First-principles data

- BeMgH4 in #62: r2SCAN meta-GGA bulk elastic modulus 24 GPa
- Nb2CrO6 in #136: a study of an altermagnet's splitting in HSE06 (with r2SCAN's k-mesh correction) (remark: from a coarse k-mesh) HSE06-calculated average altermagnetic (AM) splitting of opposite-spin bands 0.309 eV
- TiLi6Si in #63: r2SCAN meta-GGA cell volume per atom 17.7 Å³ per atom
- Sc3BiO6 in #26: r2SCAN+rVV10 mass density 6.09 g/cm3, energy relative to competing phases 79 meV per atom, cohesive energy per atom 6.42 eV per atom
- InScBaTe4 in #82: r2SCAN+rVV10 ΔE_f -1.16 eV per atom
- Cr3Ni3Pd in I4/mmm: r2SCAN meta-GGA ΔE_f -0.01 eV per atom
- Na3ZnSnP3O12 in #9: HSE06 hybrid DFT ΔE_f -2.18 eV per atom
- ZnFeZr2 in #225: r2SCAN meta-GGA net magnetic moment μ 0.08 μB per atom
- TcSi2 in I4/mmm: r2SCAN meta-GGA mass density 6.61 g/cm3, energy relative to competing phases 168 meV per atom, cohesive energy per atom 5.55 eV per atom, total DOS at the Fermi energy 0.47 per eV per atom
- MnReGe2 in #194: r2SCAN meta-GGA (remark: the magnetic order is undecided) site magnetic moment (max.) 3.13 μB, magnetization 0.57 T, magnitude of the spin polarization at the Fermi level 34 %, energetic preference for ferromagnetism over the lowest-lying alternative ordering 4 meV per magnetic atom
- Zn2NiSr3Sb4 in #2: r2SCAN meta-GGA mass density 5.48 g/cm3, energy relative to competing phases 50 meV per atom, cohesive energy per atom 3.09 eV per atom, total DOS at the Fermi energy 0.14 per eV per atom
- VTiN2(10-14) surface in #166: r2SCAN meta-GGA WF 2.93 eV
- Co2As in Pnma: r2SCAN meta-GGA computed band gap 0.00 eV
- RaAg2Au4 in P42/mnm: r2SCAN meta-GGA mass density 13.18 g/cm3, energy relative to competing phases 96 meV per atom, cohesive energy per atom 3.26 eV per atom, total DOS at the Fermi energy 0.30 per eV per atom
- Ga3MnK in #221: r2SCAN meta-GGA mass density 4.76 g/cm3, energy relative to competing phases 180 meV per atom, cohesive energy per atom 2.57 eV per atom, total DOS at the Fermi energy 0.19 per eV per atom
- TaZn2Y2N5 in #11: r2SCAN+rVV10 ΔE_f -1.24 eV per atom
- SnCa4O5 in #14: r2SCAN meta-GGA cell volume per atom 15.8 Å³ per atom
- rutile chromium dioxide in #136: the relaxation of a second structure type (r2SCAN) change in DFT band gap on transformation to the fluorite structure 0.67 eV, volume change on transformation to the fluorite structure -9.7 %
- SnCd3P2S2 in #123: r2SCAN+rVV10 ΔE_f -0.26 eV per atom
- Hf2GeO6 in C2/c: r2SCAN meta-GGA net magnetic moment μ 0.00 μB per atom
- NiTi5N in #129: r2SCAN meta-GGA ΔE_f -0.69 eV per atom
- InAuMgSe2 in #11: r2SCAN+rVV10 net magnetic moment μ 0.00 μB per atom
- Ga2BaGeTe5 in #2: r2SCAN meta-GGA mass density 5.07 g/cm3, energy relative to competing phases 26 meV per atom, cohesive energy per atom 3.28 eV per atom, total DOS at the Fermi energy 0.01 per eV per atom
- ruthenium trioxide (RuO3) in #71: r2SCAN+rVV10 cell volume per atom 11.8 Å³ per atom